Calculated properties

formula & symmetry & system & functional & remark & result \\
\hline
ScK₃Cl₆ & R3̄ & Y at the Sc position (Y_{Sc}), 1 in 4 & GW (G0W0 from r²SCAN) & - & calculated largest eigenvalue gap in the neighborhood of the Fermi level 8.021 eV; calculated HOMO-LUMO energy gap ΔEHL 8.021 eV \\
TiCaN₂ & Pmmn & Si at the N position (Si_{N}) (6-fold site), 1 in 16 & MS-B86bl & - & total magnetization of the cell 1 μ_B; largest on-site spin moment 0.203 μ_B \\
L12 Pd₃V & - & Be at the Pd position (Be_{Pd}), 1 in 24 & hybrid DFT (HSE06) & doubtful: it includes the strain energy of another functional's geometry & ΔE_sub -2.14 eV \\
Pt5Se9Te & P1 & Bi substituting for Pt (site 5 of 5), 1 in 10 & PET-OMat-S (machine-learned potential) & doubtful: it includes the strain energy of another functional's geometry & ΔE_sub 1.49 eV \\
Sn₃S₅Se & - & free-standing 2D crystal & DFT (r2SCAN) & - & a-axis lattice constant 6.404 Å; thickness d from the bottommost to the topmost atom 3.069 Å \\
SnPd₈Pt₂ & C2/m & (001) slab, 5.9 Å film & hybrid DFT (HSE06) & doubtful: it includes the strain energy of another functional's geometry & γ_surf 1.84 J/m^2 \\
Ca₅SrSe₆ & C2/m & As at the Se position (As_{Se}) (site 1 of 2), 1 in 18 & DFT (LDA) & doubtful: the moment doesn't fit the electron count, so bands are partly filled on this k-mesh & total magnetization of the cell 0.760 μ_B; largest on-site spin moment 0.201 μ_B \\
Sc₄SiTe₃ & I4/mmm & (100) slab, 11.4 Å film & DFT (PBEsol) & - & γ_surf 0.49 J/m^2 \\